Simulation summary

formula	symmetry	theory	magnetic moment [μB/atom]
trigonal Hf4C3Sb2	P-3m1	r2SCAN+rVV10	0.00
tetragonal Mg24HgZn7O32	P4/mmm	r2SCAN	0.00
ScSbO3	R3m	HSE06	0.00
cubic Ga3AlP4	P-43m	r2SCAN	0.00
Hf2TaC2N	P63/mmc	r2SCAN	0.00
tetragonal silver aluminum telluride (AgAlTe2)	I-42d	HSEsol	0.00
Sr24MoSi7O7N	P1	r2SCAN+rVV10	0.00
K2Se	Pnma	HSE06	0.00
triclinic Sr8Bi3SbTe2	P1	r2SCAN+rVV10	0.00
cubic Ti3VPt4Si4	P-43m	r2SCAN	0.08
ZrIr3B4	P63/m	r2SCAN	0.00
cubic Ag6BiO8	Fm-3m	r2SCAN+rVV10	0.00